Formula & Space group & Method & Result \\
\hline
apatite-type Pb$_{5}$(AsO$_{4}$)$_{3}$Cl & - & r2SCAN meta-GGA & magnitude of the Cl quadrupole coupling constant 2.37 MHz; highest Cl NQR frequency 1.18 MHz \\
La2Ir2Si2B & C2/m & r2SCAN meta-GGA & principal EFG component V$_{zz}$ at the B site -2.37 ×10²¹ V/m²; η of the EFG at B 0.09; magnitude of the B quadrupole coupling constant 2.32 MHz; highest B NQR frequency 1.16 MHz \\
Sc$_{2}$Rh$_{12}$P$_{7}$ & P$\bar{6}$ & r2SCAN meta-GGA & density of electronic states at ε$_{F}$ 0.59 per eV per atom \\
Sr$_{2}$IrB$_{10}$ & Pbam & r2SCAN meta-GGA & Bader partial charge averaged over Sr sites 1.48 e; Bader partial charge averaged over Ir sites -0.49 e; Bader partial charge averaged over B sites -0.25 e \\